GeSSe, sheet; DFT (PBE) (remark: doubtful); E_vac − E_CBM: 5.93 eV
Zn3Pb (space group Pm-3m); DFT (PBEsol); mass per unit volume: 8.898 g/cm3; average nearest-neighbour interatomic distance: 2.986 Å; length of lattice vector a: 4.222 Å; mean separation ⟨d⟩ between lead and its 12 closest neighbors: 2.986 Å; mean separation ⟨d⟩ between zinc and its 12 closest neighbors: 2.986 Å
skutterudite FeSb3, neutral iron on the antimony site (Fe_Sb), Fe-rich limit, 32-atom supercell; optB88-vdW (remark: doubtful: it includes the strain energy of another functional's geometry); formation energy E_f: 2.30 eV
PbBrI (space group R3m), sheet, 3 layers; DFT (PBE) (remark: doubtful); E_vac − E_VBM: 6.18 eV
Zr2Se3S (space group P21); DFT (r2SCAN); conduction-band effective mass: 0.59 mₑ
Mg5Cd2Se7 (space group Immm); PET-OMat-S (machine-learned potential); average volume per atom: 21.8 Å3/atom
SnGeSe2 (space group Pmc21), sheet, 2 layers; HSE06@PBE (remark: doubtful); E_vac − E_VBM: 5.01 eV
BN (space group P-6m2), sheet, 1 layer; r2SCAN+rVV10; E_vac − E_VBM: 6.04 eV
anti-CdI2-type Ti2O(10-11) surface, t_film = 11.4 Å; DFT (PBE); calculated band-gap energy: 0.00 eV
MoW3Se2Te6 (space group Pmm2); DFT (PBE); conduction-band effective mass: 0.59 mₑ
Ge4Te3Se, two-dimensional (2D) nanosheet; hybrid DFT (HSE06) (remark: doubtful: it includes the strain energy of another functional's geometry); enthalpy of mixing from the two-dimensional end members GeSe and GeTe of the same structure type: 4.177 meV per atom
Sn3Si5 (space group Cmm2), neutral vacancy on the silicon sublattice (V_Si) (site 3 of 3), Si-rich limit, 32-atom supercell; LAK (remark: doubtful: it includes the strain energy of another functional's geometry); formation energy E_f: 1.70 eV
Ca2FeO3Cl (space group P4/nmm), two-dimensional (2D) nanosheet, 2 monolayers; optB88-vdW; density of electronic states g(E) within roughly 0.2 eV on either side of the Fermi level: 0.366 states/eV per atom; spin polarisation near the Fermi level: -70.95 %; highest spin moment of any atom: 3.460 μB
Cd3Se2Te(10-10) surface (space group P63mc), t_film = 11.4 Å; PBE+D3(BJ); calculated smallest valence-to-conduction band gap at the same k-point: 0.920 eV
K4PtNiH4 (space group P4/mmm), neutral vacancy on the potassium sublattice (V_K) (5-fold site), 30-atom host supercell, chemical potentials taken from the elemental phases; DFT (PBEsol); formation energy E_f: 1.00 eV
A-type La2O3, neutral vacancy on the lanthanum sublattice (V_La), O-rich limit, 30-atom supercell; SevenNet-0 (machine-learned potential); formation energy E_f: 2.97 eV
Ti3S5Se, neutral vacancy on the titanium sublattice (V_Ti) (next to 6 S) in a sheet, supercell of 27 atoms; GFN1-xTB (tight binding) (remark: doubtful: the average over energy may be far from the value at the Fermi level itself, and can even change the other way); density of electronic states g(E) within roughly 0.4 eV on either side of the Fermi level: 0.387 states/eV per atom
AuCo2NiSn4 (space group P2/m); PET-OMat-S (machine-learned potential); compression modulus: 104 GPa
Ru3Ga4 (space group C2/m), silver substituting for ruthenium (Ag_Ru) (8-fold site), biaxial ε∥ = -0.5% on (100), 6.67% Ag; DFT (r2SCAN); density of electronic states g(E) within roughly 0.4 eV on either side of the Fermi level: 0.643 states/eV per atom
CrNbO4 (space group I-4m2); hybrid DFT (HSE06); highest spin moment of any atom: 2.862 μB
SrC2N2S2 (space group C2/c); DFT (PBEsol); formation energy: -0.47 eV atom⁻¹
hexagonal Mn3Ga(0001) surface (space group P63/mmc), t_film = 4.2 Å; DFT (PBE) (remark: doubtful: the cells may be in different spin or electronic states, so their differences needn't come from the stated change); surface formation energy: 1.86 J/m²
InGaAl2N4 (space group Pm), tin substituting for gallium (Sn_Ga), substitution level 1/4; SCAN (remark: doubtful: it includes the strain energy of another functional's geometry); substitution energy E_sub: 2.88 eV
GeSiN2O(0 1 0) surface (space group Cm), t_film = 6.0 Å; r2SCAN+rVV10; E_vac − E_CBM: 4.45 eV